Crystal & Symmetry & Functional & Result \\
\hline
FeRhPd$_{6}$ & P4/mmm, #123 & r²SCAN & interband ε2 (3 eV) 12; interband ε2 (5 eV) 5.1 \\
LaCuAgSi$_{2}$ & I$\bar{4}$m2, #119 & r²SCAN & permittivity at 633 nm (ε1) 5.0; permittivity at 633 nm (ε2) 15 \\
Dy2Tc2O7 & Fd-3m & r²SCAN & Curie Weiss temperature without 4f moments -234 K \\
Ca$_{2}$ScNbO$_{6}$ & C2/m, #12 & HSE06 & computed least direct gap 4.73 eV; computed band gap with spin-orbit coupling 4.68 eV \\
Ga$_{2}$Se$_{2}$S & Cc, #9 & r2SCAN + spin-orbit coupling & valence spin splitting 11 meV; valence spin splitting coefficient α 0.14 eV Å; conduction spin splitting 0.00 meV; conduction spin splitting coefficient α 0.19 eV Å \\
Ca$_{4}$Mg$_{3}$ & P6/mmm, #191 & r²SCAN & interband ε2 (3 eV) 2.0; interband ε2 (5 eV) 3.1 \\
UMg2Tl3Se6 & C2/m & r2SCAN+rVV10 & nearest neighbours (U–Se) 2.76 Å; nearest neighbours (Mg–Se) 2.77 Å; nearest neighbours (Tl–Se) 3.26 Å \\
MgNi2Ga2 & P4/mbm & r²SCAN & electrons per atom (filled shells, Ni 3d) 9.0; band centre from the Fermi level (filled shells, Ni 3d) -2.19 eV; electrons per atom (filled shells, Ga 4s) 1.2; band centre from the Fermi level (filled shells, Ga 4s) -7.42 eV; electrons per atom (filled shells, Ga 4p) 2.7; band centre from the Fermi level (filled shells, Ga 4p) -4.07 eV \\